Computed values

compound  case  theory  remark  result
Ge vacancy with added 4 H near the interface of pseudomorphic Si0.5Ge0.5 on Si(001)  depth in Si0.5Ge0.5 = 3.5 Å, relative to interface 1  HSE06 hybrid DFT  one site in one model; a nearby site is lower; a lower state of another sort isn't counted; not checked against measurements  binding energy (positive if bound) relative to 4 free H atoms (charge 0 before and after) 10.92 eV; binding energy (positive if bound) relative to 4 free H atoms (Fermi level at the VBM of Si0.5Ge0.5) 10.92 eV
a Si vacancy with added 4 H near the interface of Si4O5N2 on Si(001)  3.4 Å into the Si from interface 1  HSE06 hybrid DFT  one site in one model; a nearby site is lower; a lower state of another sort isn't counted; a broken-symmetry spin state; not checked against measurements  binding energy (positive if bound) relative to 4 free H atoms (charge 0 before and after) 12.64 eV; binding energy (positive if bound) relative to 4 free H atoms (Fermi level at mid-gap of Si) 12.64 eV